DFT results

anatase TiO2 co-doped with 2 Y and 1 Mo on Ti sites per 8 formula units, lowest-energy configuration found, zero stress, space group P1, axes of the ideal anatase cell with a ≤ b by GGA-PBEsol (remark: not checked against measurements; the anatase cell is partly reconstructed; the cell is polar, so this may be a frozen ferroelectric's response; includes local shifts around the defects) -> ionic polarization P_ion (nominal charges) 12.5 μC/cm²
CF2 adsorbed on α-quartz SiO2(0001) with 9.7 geminal silanols per nm², coverage 0.70 per nm², intact by CCSD(T)-corrected RPA+rSE//r2SCAN+rVV10 (remark: not checked against measurements; at best metastable, as a reacted form is lower in r2SCAN+rVV10) -> electronic adsorption energy ΔE_ads, exothermic negative -0.21 eV
GaInO4Zn (R3m), Sb-for-Zn substitution (SbZn), ordered structure, charge state +1, phonon-carrier scattering neglected, directionally averaged by HSE06 (partly with r2SCAN force constants) + T-matrix and Boltzmann transport (remark: the same calculation in r2SCAN missed its lab check on dopants that give free carriers; the defect's scattering is probably a little low; the real, disordered material conducts heat much less well) -> lattice contribution to the thermal conductivity at 300 K with 1 × 10¹⁷ defects per cm³ 25.3 W/(m K), κ_ph (T = 300 K, n_def = 1 × 10¹⁸ cm⁻³) 24.5 W/(m K), phonon thermal conductivity at 300 K and a defect density of 1 × 10¹⁹ cm⁻³ 20.6 W/(m K), κ_latt(300 K) at a defect concentration of 1×10²⁰ cm⁻³ 12.7 W/(m K), lattice thermal conductivity (LTC) with 1 × 10^21 defects/cm^3 at T = 300 K 5.06 W/(m K)
elementary step SiH2OC(CH3)(CHC(CH3)(O))* → SiHOC(CH3)(CHC(CH3)(O))* + H* over the Mo(111) slab by rev-vdW-DF2 (remark: not checked against measurements) -> energy of reaction with all species adsorbed separately -0.21 eV
gaseous GaMe3(NMe3)⁺, doublet, cation of: trimethyl(trimethylamine)gallium by ωB97X-D3(BJ) -> highest Hirshfeld spin density on any one methyl ligand 0.77, Hirshfeld spin population on the trimethylamine ligand 0.01
L12 Rh3Ta by LAK (remark: not checked against measurements) -> areal ballistic conductance for transport normal to the (001) plane 0.748 ×10¹⁵ S/m², areal ballistic conductance for transport normal to the (110) plane 0.721 ×10¹⁵ S/m², areal ballistic conductance for transport normal to the (111) plane 0.734 ×10¹⁵ S/m², orientation-averaged ballistic conductance per unit area 0.734 ×10¹⁵ S/m²
OH,H-co-terminated Si(100)-(2×1), one OH and one H per dimer, with same-side placement of every OH in the row, etch step (*Si)2(*SiH)Si(OH) + H2O(g) → (*Si)2Si(OH)2 + *SiH2 (H2O breaking the Si-Si dimer bond), lateral cell area of 1.18 nm² by ωB97M-V//r2SCAN+rVV10 (remark: not checked against measurements) -> adsorption energy of the unreacted molecule (negative = exothermic) -0.61 eV, energy of reaction, separated reactants to product -1.09 eV
a-TiO2 (4.1 OH/nm²), bis(ethylcyclopentadienyl)ruthenium adsorbed on a full inhibitor layer of 3-hexyne (bound by hexyne + H* → C6H11*; 2.7 per nm²), cell footprint 1.46 nm², gas pressure set to 10 Pa by transition-state theory on r2SCAN+rVV10 (remark: not checked against measurements; one patch of a glass that a learned potential made; with estimated vibrations) -> lg θ_eq for molecular adsorption at 250 °C, with no reactions considered -8.6
the gas-phase dissociation InMe2(SMe) → InMe2 + SMe by ωB97M-V//ωB97X-D3(BJ) (remark: not checked against measurements) -> bond cleavage energy at 0 K 3.14 eV
amorphous InGaZnO_x (In/Ga/Zn molar ratio 1/2/1), O atom (bonded to 1 In, 2 Ga and 1 Zn; 2.41 Å from the defect) at interstitial H (charge -1; as H on metal; nearest metals Ga at 1.7 Å, In at 2.1 Å, In at 2.4 Å, Zn at 2.8 Å and In at 3.0 Å) by r2SCAN meta-GGA (remark: not checked against measurements; a learned potential made the glass; usually not the lowest form at this charge; includes a lasting rearrangement of the glass; without the cell's charged background, about 0.2 eV higher per unit of positive charge; with the core hole its sign may differ) -> initial-state O 1s binding energy relative to the average for oxygen in the defect-free film 0.15 eV, O 1s binding energy shift without final-state effects, relative to the same atom in the absence of the defect -0.01 eV
the reaction Rh(cod)(Cp)* → Rh(cod)* + (Cp)* on Rh(111) precovered with 5.1 O per nm², 1.57 nm² cell, cod: 1,5-cyclooctadiene by optB88-vdW//rev-vdW-DF2 (remark: the same calculation in rev-vdW-DF2 missed its lab check on clean surfaces' barriers; the clean surface's value is doubtful; the saddle is mainly another motion than the bond's breaking) -> transition-state destabilization relative to the clean surface, both energies referenced to the gas (positive = less stable) 0.06 eV
interstitial H near SiO2 on Si-strained Si0.5Ge0.5(001), 2.1 Å into the Si0.5Ge0.5 from interface 1, 2 Si neighbours at charge +1, 1 Si at charge -1 by HISS (remark: one site in one model; shallow levels aren't counted; its depth differs with its charge) -> stable charge state at the VBM of Si0.5Ge0.5 1 e, q (E_F at Si0.5Ge0.5 CBM) -1 e
a-Al2O3 (7.2 OH/nm²), reaction O-H* + Ru(EtCp)2 → O-Ru(EtCp)* + EtCpH (Ru(EtCp)2 = bis(ethylcyclopentadienyl)ruthenium) at a full inhibitor layer of (dimethylamino)trimethylsilane (bound by SiMe3(NMe2) + H* → SiC3H9* + C2H7N; 2.7 per nm²), less one molecule per cell,, lateral cell area: 1.11 nm² by r2SCAN+rVV10 (remark: not checked against measurements; an unconfirmed saddle; one patch of a glass that a learned potential made; the slab has a lower form) -> TS energy relative to separated reactants 1.90 eV, activation energy from the adsorbed state 2.82 eV, ΔE_TS = E_TS(with inhibitor) − E_TS(without inhibitor), best site on each surface 1.03 eV
cleavage of the Ga–As bond by aqueous OH⁻ in the Ga(OH)2(H2O)-AsH2 cluster model of GaAs, hydrolysis reaction, 6 additional explicit waters, etchant concentration 1 mol/L by ωB97M-V/SMD//B3LYP-D4 (remark: this method missed its lab check; rough, as its top isn't a saddle; the metal has fewer neighbors than in many solids, so may react far more easily than its film; the metal may hold too few waters; ωB97M-V's barriers on metals are below measured ones) -> gas-phase ΔE_el part of the activation Gibbs energy at 25 °C 80.7 kJ/mol, continuum solvation term of the activation Gibbs energy ΔG‡ at 25 °C 10.8 kJ/mol, zero-point energy contribution to the Gibbs free energy of activation at 25 °C -10.2 kJ/mol, thermal correction to ΔH‡ at 25 °C (ZPE not included) 0.7 kJ/mol, entropy term (-TΔS) of the free energy barrier at 25 °C -5.1 kJ/mol
one Fe atom on a free-standing trigonal-prismatic (1H) MoS2 monolayer missing one S atom from its upper face by HSE06+rVV10 on r2SCAN+rVV10 geometries (remark: not checked against measurements; assumes that the spin changes freely) -> penetration barrier from above, relative to the landing site 4.14 eV, E_a for penetration of the sheet from below, from the landing site 2.74 eV
the fourth intermediate in the aqueous cleavage of the Si-N bond of Si(NH2)2(OH)-NHSiH3 (a cluster model of silicon nitride) by F⁻ with NH4⁺, 3 further explicit waters, etchant at 1 mol/L, its parts already together, associative path; at this point: adduct by ωB97M-V/SMD//B3LYP-D4 -> Wiberg bond index of the Si–N bond to the leaving group 0.43, net atomic charge of the silicon centre from intrinsic atomic orbitals 1.79 e, IAO charge on the leaving N -0.95 e, Wiberg bond order of the new Si–F bond 0.54
a-HfO2 (6.7 OH/nm²), reaction O-H* + HfCp2Me2 → O-Hf(C5H5)Me2* + CpH (HfCp2Me2 = bis(cyclopentadienyl)dimethylhafnium) at a full inhibitor layer of acetylacetone (enol) (bound by Hacac + OH* → C5H7O2* + H2O; 3.3 per nm²), less one molecule per cell,, cell footprint 1.19 nm², gas pressure set to 10 Pa by transition-state theory on r2SCAN+rVV10 (remark: not checked against measurements; from a constrained structure, not a true saddle; one patch of a glass that a learned potential made; with estimated vibrations) -> log10(A / s⁻¹) for the reaction from the adsorbed state at 250 °C 11.3, log10 of the rate constant from the adsorbed state in s⁻¹ at 250 °C -28.3
gas-phase DI channel e⁻ + TeOCl → 2e⁻ + TeCl⁺ + O by B2GP-PLYP-D3(BJ)//ωB97X-D3(BJ) (remark: not checked against measurements) -> thermodynamic energy threshold E_thr at 0 K 12.36 eV
fluorinated MgO(111), with 13.1 bridging F per nm², surface Mg atom (bonded to 3 F and 3 O; 1.0 Å below the surface's top heavy atom; one of 12 alike) by r2SCAN ΔSCF on r2SCAN+rVV10 geometries (remark: its lab check passed, but had no case like this; its calibration, in a metal, may not carry over) -> Mg 2p3/2 BE (vs. E_vac, one-point calibration to experiment) 56.68 eV
zincblende GeSi, K-for-Si substitution (KSi) by r2SCAN with HSE06 band edges (remark: not converged with the cell's size; such peaks were too low in GaN) -> emission peak energy for radiative electron capture in charge state +1 0.60 eV
atomic H adsorbed on Ru(0001) precovered with 1.3 PhEt per nm², 1.59 nm² cell, PhEt: ethylbenzene by optB88-vdW//rev-vdW-DF2 (remark: the same calculation in rev-vdW-DF2 missed its lab check on clean surfaces; the clean surface's cell may differ in width) -> shift in adsorption energy vs. the clean surface (positive if weaker) 0.03 eV
amorphous InGaZnO_x (In/Ga/Zn molar ratio 1/1/2), O atom (bonded to 1 In and 3 Zn; 3.03 Å from the defect) at an O vacancy (charge +2; the missing O was bonded to 1 In and 2 Ga; nearest metals In at 2.2 Å, Ga at 3.0 Å, Ga at 3.0 Å, Zn at 3.1 Å and Ga at 3.4 Å) by r2SCAN meta-GGA (remark: such values missed their lab check; a learned potential made the glass) -> ¹⁷O C_Q -1.65 MHz, quadrupole asymmetry parameter η 0.68
wurtzite ZnO(10-10) (initially clean) at a coverage of 8.9 HBr/nm², removal of one surface atom as ZnBr2(g), lateral cell area of 1.34 nm² by r2SCAN+rVV10 (remark: not checked against measurements; a rebuilt layer, which a real surface needn't reach; an upper bound) -> minimum removal energy over the sites sampled, any ligands coming from the surface 2.34 eV
monoclinic (P21/c) Hf0.5Zr0.5O2 with Y on 12.5% of the cation sites, Ge on 6.25% of the cation sites and compensating vacancies on 3.12% of the O sites, stress-free, one quasi-random Hf13Zr13Y4Ge2O62 cell by DFT-LDA -> ε_r^S (static, mean) 17.7, smallest principal value of ε_r^S (static) 15.1, intermediate principal clamped static permittivity ε^S 18.4, largest principal static dielectric constant at fixed strain 19.6